Relaxed structures from a DFT study of these cases:
- the reaction La(N2H4)* + N2H4(g) → La(N2H4)2* at a top La atom (originally bonded to 8 Cl) on LaCl3(10-10)
- the reaction La(N2H4)2* + 3 Cl* → La vacancy + LaCl3(N2H4)2(g) at a top La atom (originally bonded to 8 Cl) on LaCl3(10-10)
- the reaction La* + 3 Cl* → La vacancy + LaCl3(g) at a top La atom (originally bonded to 8 Cl) on LaCl3(10-10)
- the reaction La* + 3 Cl* + 2 N2H4(g) → La vacancy + LaCl3(N2H4)2(g) at a top La atom (originally bonded to 8 Cl) on LaCl3(10-10)
- the etch reaction LaCl3(s) + 2 N2H4(g) → LaCl3(N2H4)2(g) of bulk LaCl3 (P63/m)
- a top La atom (originally bonded to 8 Cl) carrying 1 N2H4 on LaCl3(10-10)
- a top La atom (originally bonded to 8 Cl) carrying 2 N2H4 on LaCl3(10-10)

They can include metastable forms and reference structures, such as a clean host or a free molecule. Learned potentials proposed many of the starting structures, and made any amorphous part.

A slab (72 Cl, 8 H, 24 La and 4 N atoms), relaxed in r2SCAN+rVV10 with the first 24 atoms held:
108
Lattice="14.9225 0 0 7.4612 13.1115 0 0 0 32.5" pbc="T T F"
Cl 4.605 1.092 6.001
Cl 12.065 1.092 6
Cl 4.604 5.463 6
Cl 12.065 5.463 6
Cl 12.065 9.834 6
Cl 19.526 9.833 6.001
Cl 1.692 1.092 7.381
Cl 9.152 1.092 7.381
Cl 9.153 5.463 7.381
Cl 16.614 5.463 7.381
Cl 9.153 9.833 7.381
Cl 16.614 9.833 7.381
La 3.735 3.277 7.649
La 11.196 3.277 7.649
La 11.196 7.648 7.649
La 18.657 7.647 7.649
La 11.196 12.018 7.649
La 18.657 12.018 7.649
Cl 6.613 3.278 7.957
Cl 14.074 3.277 7.956
Cl 6.613 7.648 7.957
Cl 14.074 7.648 7.956
Cl 14.074 12.018 7.957
Cl 21.535 12.018 7.956
Cl 4.503 1.088 9.487
Cl 11.952 1.092 9.477
Cl 4.496 5.455 9.487
Cl 11.956 5.472 9.488
Cl 11.964 9.838 9.484
Cl 19.416 9.83 9.479
La 7.438 1.084 9.777
La 14.879 1.085 9.767
La 7.43 5.461 9.765
La 14.885 5.466 9.762
La 7.42 9.837 9.77
La 14.901 9.842 9.778
Cl 1.926 3.268 9.971
Cl 9.401 3.273 9.973
Cl 9.392 7.656 9.972
Cl 16.861 7.654 9.975
Cl 9.389 12.018 9.972
Cl 16.868 12.017 9.972
Cl 6.303 3.254 11.379
Cl 13.713 3.27 11.361
Cl 6.271 7.643 11.371
Cl 13.767 7.683 11.385
Cl 13.775 12.017 11.4
Cl 21.165 12.018 11.381
Cl 16.075 5.448 12.441
Cl 1.114 1.063 12.473
Cl 8.673 1.066 12.508
Cl 8.639 5.471 12.459
Cl 8.579 9.859 12.472
Cl 16.133 9.867 12.521
Cl 5.516 5.425 13.833
Cl 12.958 5.515 13.814
Cl 5.537 1.067 13.89
Cl 12.927 1.101 13.93
Cl 20.393 9.809 13.899
Cl 13.001 9.865 13.909
La 14.896 3.273 14.036
La 7.499 3.285 14.072
La 14.961 7.65 14.09
La 7.449 7.653 14.065
La 7.384 12.018 14.109
La 14.973 12.02 14.136
Cl 2.921 3.2 14.315
Cl 17.867 7.565 14.348
Cl 10.391 7.727 14.321
Cl 10.414 3.309 14.44
Cl 10.367 12.024 14.37
Cl 17.812 12.021 14.769
Cl 15.731 5.413 15.833
Cl 0.771 1.092 15.92
Cl 8.285 1.189 15.935
Cl 8.284 5.491 15.867
Cl 8.248 9.84 15.901
Cl 15.763 9.776 15.991
La 3.695 5.356 16.146
La 11.164 5.576 16.138
La 3.688 1.072 16.18
La 11.144 9.863 16.193
La 18.669 9.613 16.326
La 11.206 1.231 16.427
Cl 13.214 3.434 16.437
Cl 5.737 3.253 16.467
Cl 5.762 7.528 16.482
Cl 13.204 7.667 16.468
Cl 13.223 12.031 16.518
Cl 20.588 11.991 16.517
Cl 2.793 3.189 17.839
Cl 17.706 7.31 17.85
Cl 10.272 7.725 17.836
Cl 10.267 12.03 17.859
H 15.61 12.859 17.918
Cl 10.355 3.611 17.983
H 13.799 1.253 18.154
N 12.851 1.274 18.535
N 9.873 0.499 18.6
H 16.55 11.784 18.701
Cl 18.568 10.529 18.813
N 16.177 12.729 18.75
H 12.718 2.195 18.944
H 9.567 1.394 18.98
H 20.13 12.496 19.148
H 10.568 0.172 19.278
N 12.666 0.305 19.582
H 13.451 0.337 20.226

A slab (72 Cl, 8 H, 24 La and 4 N atoms), relaxed in r2SCAN+rVV10 with the first 24 atoms held:
108
Lattice="14.9225 0 0 7.4612 13.1115 0 0 0 32.5" pbc="T T F"
Cl 4.605 1.092 6.001
Cl 12.065 1.092 6
Cl 4.604 5.463 6
Cl 12.065 5.463 6
Cl 12.065 9.834 6
Cl 19.526 9.833 6.001
Cl 1.692 1.092 7.381
Cl 9.152 1.092 7.381
Cl 9.153 5.463 7.381
Cl 16.614 5.463 7.381
Cl 9.153 9.833 7.381
Cl 16.614 9.833 7.381
La 3.735 3.277 7.649
La 11.196 3.277 7.649
La 11.196 7.648 7.649
La 18.657 7.647 7.649
La 11.196 12.018 7.649
La 18.657 12.018 7.649
Cl 6.613 3.278 7.957
Cl 14.074 3.277 7.956
Cl 6.613 7.648 7.957
Cl 14.074 7.648 7.956
Cl 14.074 12.018 7.957
Cl 21.535 12.018 7.956
Cl 4.502 1.092 9.485
Cl 11.953 1.092 9.472
Cl 4.5 5.457 9.484
Cl 11.956 5.467 9.485
Cl 11.961 9.838 9.484
Cl 19.417 9.829 9.485
La 7.433 1.092 9.777
La 14.883 1.092 9.77
La 7.434 5.455 9.769
La 14.883 5.458 9.766
La 7.422 9.838 9.766
La 14.895 9.841 9.769
Cl 1.93 3.273 9.971
Cl 9.401 3.272 9.972
Cl 9.394 7.649 9.974
Cl 16.855 7.646 9.973
Cl 9.391 12.023 9.971
Cl 16.862 12.024 9.972
Cl 6.302 3.267 11.392
Cl 13.715 3.26 11.373
Cl 6.285 7.627 11.373
Cl 13.747 7.668 11.373
Cl 13.762 12.028 11.391
Cl 21.177 12.035 11.373
Cl 1.132 1.092 12.485
Cl 8.651 1.093 12.512
Cl 8.656 5.438 12.485
Cl 16.057 5.435 12.457
Cl 8.597 9.86 12.458
Cl 16.117 9.856 12.482
Cl 12.943 5.478 13.823
Cl 20.405 9.818 13.822
Cl 5.522 1.092 13.902
Cl 5.519 5.431 13.869
Cl 12.979 9.865 13.868
Cl 12.95 1.09 14
La 7.5 3.276 14.109
La 14.872 3.257 14.084
La 7.476 7.649 14.057
La 14.936 7.645 14.054
La 7.41 12.037 14.086
La 14.962 12.018 14.108
Cl 17.865 7.579 14.309
Cl 10.404 7.715 14.313
Cl 2.917 3.246 14.364
Cl 10.377 12.05 14.365
Cl 10.377 3.207 14.601
Cl 17.841 12.088 14.591
Cl 8.292 5.506 15.892
Cl 15.731 5.459 15.87
Cl 8.27 9.838 15.871
Cl 15.751 9.789 15.888
Cl 0.794 1.092 15.952
Cl 8.216 1.087 15.99
La 18.644 9.728 16.145
La 3.687 1.093 16.194
La 3.687 5.426 16.173
La 11.188 5.571 16.153
La 11.15 9.871 16.171
Cl 5.752 7.611 16.444
Cl 13.214 7.688 16.446
Cl 5.738 3.285 16.499
Cl 13.199 3.373 16.478
Cl 20.661 11.922 16.487
Cl 13.196 12.01 16.497
La 11.077 1.092 16.67
Cl 17.754 7.551 17.831
Cl 10.292 7.751 17.834
Cl 2.806 3.255 17.863
Cl 10.268 12.043 17.865
H 13.811 1.149 18.095
Cl 10.474 3.781 18.129
Cl 17.917 11.529 18.111
N 12.92 1.162 18.595
H 8.753 1.877 18.643
H 8.844 0.265 18.735
N 9.412 1.109 18.744
H 12.84 2.081 19.023
H 20.162 12.397 19.211
N 12.882 0.183 19.65
H 13.793 0.127 20.095
H 10.755 0.616 20.145
N 9.927 1.212 20.108
H 10.283 2.163 20.179

A slab (72 Cl, 8 H, 24 La and 4 N atoms), relaxed in r2SCAN+rVV10 with the first 24 atoms held:
108
Lattice="14.9225 0 0 7.4612 13.1115 0 0 0 32.5" pbc="T T F"
Cl 4.605 1.092 6.001
Cl 12.065 1.092 6
Cl 4.604 5.463 6
Cl 12.065 5.463 6
Cl 12.065 9.834 6
Cl 19.526 9.833 6.001
Cl 1.692 1.092 7.381
Cl 9.152 1.092 7.381
Cl 9.153 5.463 7.381
Cl 16.614 5.463 7.381
Cl 9.153 9.833 7.381
Cl 16.614 9.833 7.381
La 3.735 3.277 7.649
La 11.196 3.277 7.649
La 11.196 7.648 7.649
La 18.657 7.647 7.649
La 11.196 12.018 7.649
La 18.657 12.018 7.649
Cl 6.613 3.278 7.957
Cl 14.074 3.277 7.956
Cl 6.613 7.648 7.957
Cl 14.074 7.648 7.956
Cl 14.074 12.018 7.957
Cl 21.535 12.018 7.956
Cl 4.502 1.092 9.487
Cl 11.953 1.092 9.474
Cl 4.5 5.457 9.485
Cl 11.956 5.467 9.486
Cl 11.961 9.839 9.485
Cl 19.417 9.829 9.486
La 7.434 1.092 9.777
La 14.882 1.092 9.77
La 7.435 5.455 9.769
La 14.884 5.458 9.766
La 7.422 9.838 9.766
La 14.896 9.842 9.769
Cl 1.93 3.273 9.971
Cl 9.402 3.273 9.973
Cl 9.394 7.649 9.973
Cl 16.856 7.647 9.974
Cl 9.391 12.023 9.971
Cl 16.864 12.023 9.972
Cl 6.303 3.267 11.392
Cl 13.717 3.261 11.373
Cl 6.286 7.627 11.373
Cl 13.749 7.669 11.374
Cl 13.765 12.028 11.392
Cl 21.177 12.035 11.373
Cl 1.134 1.092 12.483
Cl 8.651 1.09 12.512
Cl 8.657 5.44 12.482
Cl 16.061 5.437 12.456
Cl 8.598 9.858 12.455
Cl 16.12 9.857 12.485
Cl 12.947 5.477 13.822
Cl 20.406 9.817 13.825
Cl 5.525 1.09 13.902
Cl 5.52 5.431 13.868
Cl 12.983 9.864 13.871
Cl 12.954 1.093 14
La 7.502 3.276 14.108
La 14.875 3.258 14.083
La 7.476 7.65 14.056
La 14.939 7.645 14.058
La 7.412 12.036 14.084
La 14.964 12.019 14.111
Cl 17.866 7.579 14.315
Cl 10.405 7.715 14.311
Cl 2.918 3.245 14.365
Cl 10.379 12.049 14.365
Cl 10.38 3.208 14.59
Cl 17.84 12.088 14.605
Cl 8.29 5.505 15.889
Cl 15.734 5.456 15.87
Cl 8.272 9.837 15.869
Cl 15.754 9.789 15.894
Cl 0.799 1.092 15.951
Cl 8.219 1.096 15.993
La 11.184 5.567 16.145
La 3.692 1.09 16.193
La 3.691 5.423 16.171
La 18.65 9.725 16.156
La 11.151 9.868 16.172
Cl 5.755 7.608 16.448
Cl 13.215 7.682 16.448
Cl 5.738 3.284 16.498
Cl 13.202 3.374 16.485
Cl 20.664 11.923 16.478
Cl 13.202 12.009 16.501
La 11.084 1.094 16.67
Cl 17.756 7.541 17.838
Cl 10.295 7.744 17.833
Cl 2.808 3.25 17.865
Cl 10.271 12.04 17.862
H 13.814 1.033 18.082
Cl 10.457 3.764 18.11
Cl 17.943 11.506 18.136
H 8.774 0.292 18.634
N 12.929 1.024 18.592
N 9.421 1.069 18.738
H 8.844 1.906 18.726
H 12.855 0.108 19.027
H 12.712 2.903 19.195
N 12.902 2.01 19.64
N 9.937 0.973 20.101
H 10.748 1.591 20.142
H 13.82 2.074 20.07
H 10.319 0.032 20.168

A slab (72 Cl, 8 H, 24 La and 4 N atoms), relaxed in r2SCAN+rVV10 with the first 24 atoms held:
108
Lattice="14.9225 0 0 7.4612 13.1115 0 0 0 32.5" pbc="T T F"
Cl 4.605 1.092 6.001
Cl 12.065 1.092 6
Cl 4.604 5.463 6
Cl 12.065 5.463 6
Cl 12.065 9.834 6
Cl 19.526 9.833 6.001
Cl 1.692 1.092 7.381
Cl 9.152 1.092 7.381
Cl 9.153 5.463 7.381
Cl 16.614 5.463 7.381
Cl 9.153 9.833 7.381
Cl 16.614 9.833 7.381
La 3.735 3.277 7.649
La 11.196 3.277 7.649
La 11.196 7.648 7.649
La 18.657 7.647 7.649
La 11.196 12.018 7.649
La 18.657 12.018 7.649
Cl 6.613 3.278 7.957
Cl 14.074 3.277 7.956
Cl 6.613 7.648 7.957
Cl 14.074 7.648 7.956
Cl 14.074 12.018 7.957
Cl 21.535 12.018 7.956
Cl 4.502 1.092 9.485
Cl 11.953 1.093 9.473
Cl 4.499 5.457 9.484
Cl 11.956 5.467 9.485
Cl 11.961 9.839 9.484
Cl 19.417 9.829 9.485
La 7.436 1.092 9.78
La 14.884 1.092 9.771
La 7.433 5.455 9.769
La 14.883 5.458 9.767
La 7.423 9.838 9.766
La 14.895 9.841 9.77
Cl 1.93 3.273 9.971
Cl 9.401 3.273 9.972
Cl 9.394 7.65 9.973
Cl 16.855 7.646 9.973
Cl 9.391 12.023 9.97
Cl 16.863 12.024 9.972
Cl 6.302 3.269 11.391
Cl 13.718 3.262 11.373
Cl 6.285 7.628 11.372
Cl 13.746 7.669 11.372
Cl 13.763 12.028 11.393
Cl 21.177 12.034 11.372
Cl 1.133 1.092 12.482
Cl 8.647 1.092 12.509
Cl 8.656 5.442 12.483
Cl 16.057 5.436 12.457
Cl 8.596 9.86 12.456
Cl 16.117 9.856 12.483
Cl 12.945 5.478 13.823
Cl 20.403 9.819 13.824
Cl 5.523 1.094 13.904
Cl 5.519 5.433 13.868
Cl 12.981 9.865 13.868
Cl 12.953 1.093 13.996
La 7.498 3.279 14.11
La 14.872 3.258 14.087
La 14.936 7.647 14.058
La 7.474 7.652 14.058
La 7.412 12.04 14.083
La 14.96 12.02 14.111
Cl 17.864 7.581 14.315
Cl 10.403 7.717 14.313
Cl 2.916 3.247 14.366
Cl 10.378 12.05 14.365
Cl 10.377 3.208 14.591
Cl 17.836 12.091 14.597
Cl 0.797 1.093 15.949
Cl 8.289 5.508 15.891
Cl 15.731 5.458 15.87
Cl 8.269 9.839 15.868
Cl 15.752 9.791 15.891
Cl 8.215 1.097 15.995
La 11.184 5.567 16.147
La 3.688 1.093 16.195
La 3.689 5.426 16.174
La 18.647 9.728 16.151
La 11.149 9.871 16.174
Cl 5.752 7.611 16.448
Cl 13.214 7.687 16.446
Cl 5.736 3.289 16.5
Cl 13.201 3.368 16.487
Cl 20.658 11.925 16.48
Cl 13.2 12.01 16.502
La 11.075 1.091 16.673
Cl 17.752 7.548 17.835
Cl 10.29 7.749 17.832
Cl 2.805 3.253 17.865
Cl 10.268 12.045 17.863
H 13.806 1.028 18.105
Cl 10.461 3.774 18.116
Cl 17.925 11.522 18.125
H 8.749 0.32 18.639
N 12.912 1.015 18.6
H 8.855 1.929 18.748
N 9.414 1.08 18.753
H 12.829 0.095 19.025
H 12.691 2.89 19.219
N 12.866 1.991 19.657
N 9.917 0.959 20.12
H 13.773 2.044 20.112
H 10.763 1.53 20.164
H 17.704 13.11 20.193

A molecule (3 Cl, 8 H, 1 La and 4 N atoms), relaxed in r2SCAN+rVV10:
16
pbc="F F F"
La -0.249 1.522 -0.926
Cl -1.403 3.455 0.543
Cl 2.156 2.07 -1.909
Cl -1.727 -0.101 -2.449
N 1.069 -0.816 -1.014
N 0.412 -1.868 -0.283
H 2.014 -0.71 -0.662
H 1.134 -1.017 -2.01
H 0.789 -2.774 -0.549
H -0.554 -1.848 -0.604
N 0.14 0.526 1.5
N -1.27 0.35 1.249
H 0.325 0.877 2.435
H 0.557 -0.397 1.389
H -1.647 -0.461 1.727
H -1.746 1.194 1.562

A molecule (3 Cl, 8 H, 1 La and 4 N atoms), relaxed in r2SCAN+rVV10:
16
pbc="F F F"
La 0.113 -1.559 -0.813
Cl 1.843 -1.4 1.231
Cl -2.117 -2.991 -0.581
Cl 0.952 -1.292 -3.307
N 1.1 0.942 -1.038
N 1.116 1.705 0.183
H 2.03 0.816 -1.436
H 0.565 1.459 -1.727
H 1.551 1.098 0.876
H 1.706 2.526 0.082
N -1.4 0.111 0.439
N -1.58 -0.556 1.733
H -2.337 0.349 0.128
H -0.926 0.995 0.635
H -1.973 -1.47 1.508
H -0.641 -0.734 2.087
